Computed values

Crystal & Space group & Case & Method & Remark & Result \\
\hline
cubic In2RuLi & Fm-3m, no. 225 & Fuchs–Sondheimer p = 0, no grain-boundary scattering, averaged over orientations & r2SCAN+SOC + a Boltzmann size-effect model & not checked against measurements; its bulk resistivity comes from a calculation that missed its lab check & 295 K resistivity of a square nanowire, 5 nm × 5 nm cross-section 31.3 μΩ-cm; 295 K resistivity of a square nanowire, 10 nm × 10 nm cross-section 21.4 μΩ-cm; 295 K resistivity of a square nanowire, 20 nm × 20 nm cross-section 16.4 μΩ-cm; 295 K resistivity of a square nanowire, 50 nm × 50 nm cross-section 13.5 μΩ-cm \\
ring opening of adsorbed cyclo[CCCCHCHCH] to CCHCHCHCC* on Rh(211) & - & - & RPBE//rev-vdW-DF2 & not checked against measurements & reaction energy relative to isolated adsorbed species, without coadsorbate interactions -0.25 eV \\
bare NiSi(010), in the setting Pnma, whose b is the shortest axis & - & surface Si atom (bonded to 4 Ni and Si, and to Cl of the adsorbate; 0.1 Å above the adsorbate-free surface's top heavy atom) beside reacted ClF3 (split into Cl (on Si) and 3 × F (on Si)), coverage 0.89 per nm² & r2SCAN on r2SCAN+rVV10 geometries & the thin slab distorts; the surface is metastable, as it has a lower form; other products may be lower & Si Bader charge (ground state) 0.93 e; net Bader charge of the core-ionized silicon atom, core-hole charge included 0.15 e \\
Ne–Re pair (neutral atoms, isolated) & - & lowest-energy state found, with respect to the isolated atoms & scalar-relativistic CCSD(T) & not checked against measurements & interaction energy at a separation of 0.25 Å 7168.4 eV; interaction energy at a separation of 0.3 Å 4595.2 eV; interaction energy at a separation of 0.6 Å 595.3 eV; interaction energy at a separation of 0.7 Å 335.9 eV; interaction energy at a separation of 0.8 Å 199.7 eV \\
OH-terminated amorphous SiO2 (4.1 OH nm⁻²) & - & tricarbonyl(1,3-cyclohexadiene)ruthenium adsorbed on a full inhibitor layer of acetic acid (bound by AcOH + OH* → C2H3O2* + H2O; 3.4 per nm²), less one molecule per cell,, lateral cell area 1.45 nm², under 10 Pa of gas & transition-state theory on rev-vdW-DF2//r2SCAN+rVV10 & not checked against measurements; one patch of a glass that a learned potential made; the slab has a lower form; with estimated vibrations & log10 of the equilibrium fractional coverage of the molecular (non-dissociated) precursor state at 250 °C, ignoring its reactions -9.5 \\
displacement of 2 H2O from [Ca(H2O)9]²⁺(aq) by H2PO4⁻(aq) to form [Ca(H2PO4)(H2O)7]⁺(aq) & - & ligand, in any protonation state: phosphate & ωB97M-V/SMD//B3LYP-D4 with no outer waters & this method missed its lab check; the method's mean absolute error on like measurements is 8.1 log units & lg K for complex formation at 25 °C 5.8; ΔrG° at 25 °C -33.3 kJ mol⁻¹ \\
lone Mo adatom on the Pb-alloyed Co(0001) surface, with Pb in 25% of top-layer sites & - & - & transition-state theory on RPBE & not checked against measurements; the adatom is metastable, as it's lower once it enters or rearranges the surface; the added element's arrangement is assumed & hopping rate per path in the easiest direction at 25 °C 2.3e-05 s⁻¹; hopping rate per path in the easiest direction at 100 °C 0.061 s⁻¹; hopping rate per path in the easiest direction at 250 °C 500 s⁻¹; hopping rate per path in the easiest direction at 400 °C 73000 s⁻¹ \\
dissociation of surface-bound cyclo[CCHCHCHCH] into cyclo[CCCHCHCH]* and H* on TaSi2(10-12) terminated by Si & - & - & harmonic transition-state theory on rev-vdW-DF2 & this method missed its lab check on barriers & log10(kf/s⁻¹) at 200 °C 4.9; log10(kf/s⁻¹) at 300 °C 6.4; log10(kf/s⁻¹) at 400 °C 7.4 \\